Compound & Space group & Case & Method & Calculated band gap [eV] & lab value \\
\hline
Ti2CoCu & P4/nmm & - & DFT (PBEsol) & 0.0 & - \\
SnGe & R-3m, #166 & - & DFT (r2SCAN) & 0.0 & - \\
BAlAs2 & P3m1, #156 & - & RPBE+SOC & 0.1 & - \\
HfO2 & Pca2_1, #29 & - & HSE06@PBE & 6.3 & HfO2 (monoclinic, P21/c): band gap = 5.7 eV \\
In2SeS & - & sheet, two layers, turned 180°, Se over S & HSE06@PBE & 2.0 & - \\
Ni4PtGeSi2 & Pmm2, #25 & 2/2 SL & DFT (PBE) & 0.0 & - \\
SnSiCS & - & sheet, bilayer, 0° twist, Sn atop Sn & HSE03 & 0.2 & - \\
Li2Mg2BiAs & Pmm2, #25 & 3/3 SL & DFT (PBE) & 0.0 & - \\
SnBiSbS4 & - & sheet, 2L, θ = 180°, S atop S & PBE0@PBE & 1.5 & - \\
InAlN2 & I-42d, #122 & - & HSE06@PBE & 2.4 & Al0.5In0.5N (alloy, wurtzite, P63mc): optical gap = 2.56 eV (film, sputtered on sapphire, degenerate n-type 10^20-10^21 cm-3, Burstein-Moss shifted) \\
Ta2CuAgS4 & P3m1 & 1 + 1 superlattice & vdW-DF-cx & 0.0 & - \\
InBAl2Sb2AsP & Pmm2, #25 & 1/1 SL & DFT (PBEsol) & 0.0 & - \\
Zr2GeSiO8 & Pm & - & revPBE & 2.4 & - \\
InGaAl2P4 & P-4m2, #115 & 1/1 SL & HSE06@PBE & 2.3 & - \\
WSSe & - & sheet, 2L, parallel, top-layer S over bottom-layer W & WC & 1.1 & - \\
Bi2S3 & - & sheet, two layers, parallel, S over Bi & HSE06@PBE & 1.4 & - \\